Simulation summary

Crystal; Case; Functional; Remark; Result
amorphous gallium zinc oxide with an atomic Ga:Zn ratio of 1:5; "Ga atom (bonded to 4 O; 3.02 Å from the defect) at interstitial H (charge +1; as a hydroxyl; nearest metals Zn at 2.3 Å, Zn at 2.4 Å, Zn at 2.5 Å, Zn at 2.7 Å and Zn at 3.0 Å)"; HSE06 on r2SCAN geometries; "such values missed their lab check; a learned potential made the glass"; quadrupole coupling C_Q of ⁷¹Ga -21.2 MHz
free-standing fluorite (Fm-3m) CeO2(100) slab with 6 cation layers; with 2 adsorbed H2O per face in a 29 Å² surface unit cell; r2SCAN+rVV10; not checked against measurements; "spacing between cation layers 1 and 2 (counted from the surface, mean of both faces) 2.712 Å; spacing between cation layers 2 and 3 (counted from the surface, mean of both faces) 2.714 Å; spacing between cation layers 3 and 4 (counted from the surface, mean of both faces) 2.714 Å"
gas-phase reaction Si(OtBu)4 → Si(OtBu)3 + OtBu; -; a collision-limit estimate on r2SCAN-D4//PBE0-D3(BJ); not checked against measurements; "log10 of an upper bound on the high-pressure rate constant in s⁻¹ (200 °C) -33.0; log10 of an upper bound on the high-pressure rate constant in s⁻¹ (300 °C) -23.4; log10 of an upper bound on the high-pressure rate constant in s⁻¹ (400 °C) -16.7"
H2O2 on fluorinated monoclinic HfO2(-111) with 18.3 F/nm²; molecular adsorption, coverage 0.76 nm⁻²; r2SCAN+rVV10; "the surface is metastable, as it has a lower form; a bond of the surface opens"; "deformation energy of the surface 0.49 eV; deformation energy of the adsorbate 0.04 eV; interaction energy of the deformed adsorbate and surface -1.65 eV; nonlocal dispersion term of the adsorption energy -0.22 eV; zero-point energy change on adsorption 0.08 eV; highest harmonic wavenumber of the adsorbate 3719 cm-1"